Calculated properties

Hg<sub>2</sub>Cd<sub>6</sub>S<sub>7</sub>Se (P3m1) by HSE06 -> theoretical lowest direct band-gap energy E<sub>dir</sub> 1.290 eV, median optical transition energy E<sub>med</sub> 6.175 eV
pyrite platinum pernitride, under biaxial strain of +1.6% in the (001) plane, other dimensions fixed by WC -> m<sub>e</sub>* 0.62 m0